Calculated properties

Task: estimate the r2SCAN result for ScHf4Al in C2/m.
Answer: nearest neighbours (Hf–Hf) 3.02 Å, nearest neighbours (Hf–Al) 3.07 Å and nearest neighbours (Sc–Hf) 3.07 Å

Q: What does r2SCAN give for Ni2PdZn8 in C2/m?
A: The nearest neighbours (Ni–Zn) is 2.50 Å, the nearest neighbours (Zn–Zn) is 2.55 Å and the nearest neighbours (Pd–Zn) is 2.67 Å.

Task: estimate the r2SCAN result for Pt3AuB in R-3m.
Answer: nearest neighbours (Pt–B) 2.15 Å and nearest neighbours (Pt–Au) 2.82 Å

Task: estimate the r2SCAN result for LaMg2InSi in I4mm.
Answer: nearest neighbours (In–Si) 2.62 Å, nearest neighbours (Mg–Si) 2.75 Å and nearest neighbours (La–Si) 3.37 Å